First-principles data

Within ωB97M-V/SMD//B3LYP-D4, the aqueous oxidation of the Si-B bond of Si(OH)3-BH3⁻ (a cluster model of boron-doped silicon) by H2O2 (extra explicit H2O: 3, etchant: 1 mol/L, mechanism: one-step oxidation) (remark: this method missed its lab check; probably too high, as this functional overestimates saddles with a long O-O bond) is found to have a Gibbs energy of the transition state relative to the separated reactants (Si-O forms, B-O forms, Si-B breaks, O-O breaks and H transfer, 25 °C) of 143.2 kJ/mol. aqueous-phase Si–Br bond breaking induced by the OH⁻ ion in SiH2(SiH3)–Br (model cluster for halogen-etched silicon) (extra explicit H2O: 3, etchant: 1 mol/L, pathway: direct, no adduct) was studied in r2SCAN-D4/SMD//B3LYP-D4 (remark: this method missed its lab check; no saddle was found, so a constrained structure stands in for it), where its free energy of activation (ΔG‡) measured from the separate reactants for Si-Br bond rupture accompanied by Si-O bond formation and hydrogen transfer at 25 °C equals 30.5 kJ mol⁻¹. the aqueous cleavage of the Si-Br bond of SiH3-Br by OH⁻ (3 further explicit waters, etchant at 1 mol/L, direct path with no adduct) was studied in DLPNO-CCSD(T)/CBS//B3LYP-D4 plus ωB97M-V/SMD solvation (remark: this method missed its lab check; no saddle was found, so a constrained structure stands in for it; in ωB97M-V/SMD it lies below a neighboring minimum, so is no barrier from that side), where its free energy of activation (ΔG‡) measured from the separate reactants for Si-Br bond rupture accompanied by Si-O bond formation and hydrogen transfer at 25 °C equals 31.8 kJ mol⁻¹. Within ωB97M-V/SMD//B3LYP-D4, the aqueous oxidation of the Si-H bond of Si(SiH3)3-H (a cluster model of silicon) by H2O2 with H3O⁺ (3 additional explicit water molecules, 1 M preassociated etchant, single-step oxidation) (remark: this method missed its lab check; probably too high, as this functional overestimates saddles with a long O-O bond) is found to have a ΔG(separated reactants → TS) at 25 °C with Si–O/H–O forming, Si–H/O–O breaking and 2 H transferring of 141.4 kJ mol⁻¹. Within ωB97M-V/C-PCM//B3LYP-D4, aqueous Ge-Sn oxidation by CH3CO3H (GeSn cluster model: GeH2(OH)-SnH3) (extra explicit H2O: 3, etchant: 1 mol/L, mechanism: one-step oxidation) (remark: this method missed its lab check; probably too high, as this functional overestimates saddles with a long O-O bond) is found to have a ΔG(separated reactants → TS, 25 °C) for concerted formation of Ge–O and Sn–O and cleavage of Ge–Sn and O–O of 126.2 kJ mol⁻¹. In–Sb bond oxidation in InCl2(H2O)-SbH2 (InSb cluster model) by aqueous Br2 (extra explicit H2O: 3, etchant: 1 mol/L, mechanism: one-step oxidation) was studied in PBE0-D3(BJ)/SMD//B3LYP-D4 (remark: this method missed its lab check; in ωB97M-V/SMD it lies below a neighboring minimum, so is no barrier from that side; includes the metal's uptake of water; the metal may hold too few waters), where its ΔG(separated reactants → TS, 25 °C) for concerted formation of In–Br and Sb–Br and cleavage of In–Sb and Br–Br equals 16.2 kJ mol⁻¹. Within ωB97M-V/SMD//B3LYP-D4, the aqueous oxidation of the Ge-H bond of GeH2(GeH3)-H (a cluster model of germanium) by H2O2 (3 further explicit waters, etchant at 1 mol/L, one-step oxidation) (remark: this method missed its lab check; probably too high, as this functional overestimates saddles with a long O-O bond) is found to have a ΔG(separated reactants → TS) at 25 °C with Ge–O/H–O forming, Ge–H/O–O breaking and 4 H transferring of 168.2 kJ mol⁻¹. the aqueous cleavage of the Ga-O bond of Ga(OH)2(H2O)-OSi(OH)3 (a cluster model of a silicate of Ga) by water (3 further explicit waters, in pure water, hydrolysis) was studied in r2SCAN-D4/SMD//B3LYP-D4 (remark: this method missed its lab check; no saddle was found, so a constrained structure stands in for it; includes the metal's uptake of water; the metal may hold too few waters; forms with a further bridge, which can be much lower, were left out), where its Gibbs free energy of activation for Ga–O bond cleavage at 25 °C relative to the separated reactants equals 5.3 kJ mol⁻¹. Within LC-ωPBE-D3(BJ)/SMD//B3LYP-D4, the aqueous cleavage of the Si-O bond of Si(CH3)2(OH)-OSi(OH)3 (a cluster model of a low-k organosilicate) by H3PO4 (3 further explicit waters, etchant at 1 mol/L, direct path with no adduct) (remark: this method missed its lab check) is found to have a G(TS) − G(separated reactants) at 25 °C for forming Si-O, breaking Si-O and transferring 2 H of 93.8 kJ mol⁻¹ and a product-complex free energy at 25 °C, referenced to the free reactants of 19.2 kJ mol⁻¹. Si–O bond cleavage by H3PO4 in the low-k organosilicate cluster model Si(CH3)3-OH in aqueous solution (extra explicit H2O: 3, etchant: 1 mol/L, pathway: direct, no adduct) was studied in ωB97M-V/C-PCM//B3LYP-D4 (remark: this method missed its lab check; a structure keeps a stray imaginary mode), where its Gibbs energy of the transition state relative to the separated reactants (Si-O forms and Si-O breaks, 25 °C) equals 99.9 kJ/mol. aqueous-phase oxidative attack of H2SO5 on the Ge–Ge bond of a GeH2(GeH3)-GeH3 cluster representing germanium (3 additional explicit water molecules, 1 M preassociated etchant, single-step oxidation) was studied in ωB97M-V/SMD//B3LYP-D4 (remark: this method missed its lab check; probably too high, as this functional overestimates saddles with a long O-O bond), where its Gibbs energy of the transition state relative to the separated reactants (2 Ge-O bonds form, Ge-Ge breaks and O-O breaks, 25 °C) equals 146.9 kJ/mol. Within ωB97M-V/SMD//B3LYP-D4, the oxidative attack of Br2 on the Si–Si bond of Si(OH)3–SiH3 (a cluster representing silicon) in water (extra explicit H2O: 3, etchant: 1 mol/L, mechanism: one-step oxidation) (remark: this method missed its lab check) is found to have a Gibbs energy of the transition state relative to the separated reactants (2 Si-Br bonds form, Si-Si breaks and Br-Br breaks, 25 °C) of 82.7 kJ/mol and a product-complex free energy at 25 °C, referenced to the free reactants of -342.2 kJ mol⁻¹. Within LC-ωPBE-D3(BJ)/SMD//B3LYP-D4, the acid hydrolysis of the Si-O bond in Si(CH3)3-OSi(CH3)3 by aqueous H3O⁺ (extra explicit H2O: 3, etchant: 1 mol/L, pathway: direct, no adduct) (remark: this method missed its lab check; a structure keeps a stray imaginary mode; probably too high, as the hydronium must stay beside the bond) is found to have a Gibbs energy of the transition state relative to the separated reactants (Si-O forms and Si-O breaks, 25 °C) of 88.4 kJ/mol. the oxidative attack of Br2 on the Si–Si bond of Si(SiH3)2(OH)–SiH3 (a cluster representing silicon) in water (extra explicit H2O: 3, etchant: 1 mol/L, mechanism: one-step oxidation) was studied in ωB97M-V/SMD//B3LYP-D4 (remark: this method missed its lab check), where its Gibbs energy of the transition state relative to the separated reactants (2 Si-Br bonds form, Si-Si breaks and Br-Br breaks, 25 °C) equals 79.9 kJ/mol and its product-complex free energy at 25 °C, referenced to the free reactants equals -317.5 kJ mol⁻¹. Within ωB97M-V/C-PCM//B3LYP-D4, aqueous Ge-Ge bond oxidation with H2O2 as the oxidant in the GeH(GeH3)(SiH3)-GeH3 cluster used to model SiGe (extra explicit H2O: 3, etchant: 1 mol/L, mechanism: one-step oxidation) (remark: this method missed its lab check; probably too high, as this functional overestimates saddles with a long O-O bond) is found to have a Gibbs energy of the transition state relative to the separated reactants (2 Ge-O bonds form, Ge-Ge breaks, O-O breaks and H transfer, 25 °C) of 185.8 kJ/mol. the aqueous cleavage of the Sn-O bond of Sn(OH)3-OSn(OH)3 (a cluster model of SnO2) by water (2 further explicit waters, in pure water, hydrolysis) was studied in ωB97M-V/C-PCM//B3LYP-D4 (remark: this method missed its lab check; in ωB97M-V/SMD it lies below a neighboring minimum, so is no barrier from that side; includes the metal's uptake of water; the metal may hold too few waters; forms with a further bridge, which can be much lower, were left out), where its Gibbs free energy of activation for Sn–O bond cleavage at 25 °C relative to the separated reactants equals -36.2 kJ mol⁻¹. Si–Si hydrolysis of Si(SiH3)2(OH)-SiH3 (silicon cluster model, aqueous, H3PO4-assisted) (extra explicit H2O: 3, etchant: 1 mol/L, pathway: direct, no adduct) was studied in LC-ωPBE-D3(BJ)/SMD//B3LYP-D4 (remark: this method missed its lab check), where its transition-state free energy relative to infinitely separated reactants at 25 °C (Si–O bond forms as Si–Si bond breaks, with 3 H transfers) equals 135.8 kJ mol⁻¹ and its product-complex free energy at 25 °C, referenced to the free reactants equals -53.6 kJ mol⁻¹. the aqueous oxidation of the Ge-Ge bond of Ge(GeH3)3-GeH3 (a cluster model of germanium) by H2O2 (3 further explicit waters, etchant at 1 mol/L, one-step oxidation) was studied in ωB97M-V/C-PCM//B3LYP-D4 (remark: this method missed its lab check; probably too high, as this functional overestimates saddles with a long O-O bond), where its Gibbs energy of the transition state relative to the separated reactants (2 Ge-O bonds form, Ge-Ge breaks, O-O breaks and H transfer, 25 °C) equals 183.1 kJ/mol. Within ωB97M-V/C-PCM//B3LYP-D4, HF2⁻ attack on a Ge(SiH3)2(OH)-SiH3 cluster representing SiGe with Ge–Si bond rupture in aqueous medium (extra explicit H2O: 3, etchant: 1 mol/L, pathway: direct, no adduct) (remark: this method missed its lab check; a structure keeps a stray imaginary mode) is found to have a Gibbs energy at 25 °C of the activated complex (formation of Ge–F, rupture of Ge–Si, 2 hydrogen transfers) taking the separated reactants as zero of 158.7 kJ mol⁻¹. SiGe cluster model Ge(SiH3)3-H undergoing Ge-H oxidation by aqueous HO2⁻ (extra explicit H2O: 3, etchant: 1 mol/L, mechanism: one-step oxidation) was studied in ωB97M-V/C-PCM//B3LYP-D4 (remark: this method missed its lab check; probably too high, as this functional overestimates saddles with a long O-O bond), where its ΔG(separated reactants → TS, 25 °C) for concerted formation of Ge–O and H–O and cleavage of Ge–H and O–O equals 132.1 kJ mol⁻¹. Within ωB97M-V/C-PCM//B3LYP-D4, the GeH(GeH3)(OH)-H + CH3CO3H reaction (Ge–H oxidation in water, Ge cluster model) (extra explicit H2O: 3, etchant: 1 mol/L, mechanism: one-step oxidation) (remark: this method missed its lab check; probably too high, as this functional overestimates saddles with a long O-O bond) is found to have a ΔG(separated reactants → TS) at 25 °C with Ge–O/H–O forming, Ge–H/O–O breaking and 2 H transferring of 131.1 kJ mol⁻¹. Within DLPNO-CCSD(T)/CBS//B3LYP-D4 plus ωB97M-V/SMD solvation, aqueous-phase Si–Cl bond breaking induced by the HF2⁻ ion in Si(SiH3)3–Cl (model cluster for halogen-etched silicon) (extra explicit H2O: 3, etchant: 1 mol/L, pathway: direct, no adduct) (remark: this method missed its lab check; no saddle was found, so a constrained structure stands in for it) is found to have a free-energy barrier from the separated reactants for Si–F bond formation and Si–Cl bond cleavage at 25 °C of 60.8 kJ mol⁻¹. the aqueous cleavage of the Nb-N bond of NbO(OH)2-NHNbO(OH)2 (a cluster model of the oxidised surface of a nitride of Nb) by acid hydrolysis with H3O⁺ (3 further explicit waters, etchant at 1 mol/L, hydrolysis) was studied in ωB97M-V/C-PCM//B3LYP-D4 (remark: this method missed its lab check; no saddle was found, so a constrained structure stands in for it; includes the metal's uptake of water; the metal may hold too few waters; forms with a further bridge, which can be much lower, were left out), where its Gibbs free energy of activation for Nb–N bond cleavage at 25 °C relative to the separated reactants equals -35.3 kJ mol⁻¹. Within ωB97M-V/SMD//B3LYP-D4, In–As bond oxidation in InCl2(H2O)-AsH2 (InAs cluster model) by aqueous Br2 (extra explicit H2O: 3, etchant: 1 mol/L, mechanism: one-step oxidation) (remark: this method missed its lab check; no saddle was found, so a constrained structure stands in for it; in ωB97M-V/SMD it lies below a neighboring minimum, so is no barrier from that side; includes the metal's uptake of water; the metal may hold too few waters) is found to have a ΔG(separated reactants → TS, 25 °C) for concerted formation of In–Br and As–Br and cleavage of In–As and Br–Br of 14.9 kJ mol⁻¹.